{"formula": "WSnSi", "sg": "Cm", "xc": "revTPSS", "density of states within about 0.4 eV of the Fermi energy [states/eV per atom]": 0.243}
{"formula": "CaMg2Sb2", "sg": "P-3m1", "case": "uniaxial strain ε = +0.5% along [11-20]", "xc": "HSE06@PBE", "computed electronic band gap [eV]": 1.4}